Calculated properties

Formula & Symmetry & Case & Method & Remark & Result \\
\hline
Sc6Ni5 & #71 & (001) surface plane, top layer a half layer of Sc2Ni, then Sc2Ni and Ni & r²SCAN & - & work function Φ 3.1 eV \\
NdMn2Si2 & #139 & (001) surface plane, top layer Nd, then Si & r²SCAN & - & work function Φ 2.5 eV \\
Zn2WO4 & #15 & fluorine replacing oxygen, site 8f at 0.15 0.29 0.68, in the growth that favours it most & r2SCAN with HSE06 band edges & further charges may be stable & E_form (EF at midgap) 0.94 eV \\
demartinite (potassium fluorosilicate) & - & (21-30) surface plane, top layer F, then F, a half layer of F, a half layer of K, a half layer of F, F, KSi and F, from the bulk band edges & r²SCAN & - & EA 0.2 eV \\